Task: estimate the r2SCAN+rVV10 result for BaSnS3 (C2/c, #15).
Answer: nearest neighbours (Sn–S) 2.50 Å and nearest neighbours (Ba–S) 3.16 Å